Calculated properties

When the reaction cyclo[C(C(C)2)CHCHC(CH2)CHCH]* → cyclo[C(CC)CHCHC(CH2)CHCH]* + C* on Ru(0001) is calculated with optB88-vdW//rev-vdW-DF2 (remark: the same calculation in rev-vdW-DF2 missed its lab check), the activation barrier relative to the adsorbed reactant is 1.03 eV.